First-principles data

We ran PBE+D3(BJ) on CSiO4 (P6_3) and found that its mean atomic volume is 12 A^3/atom.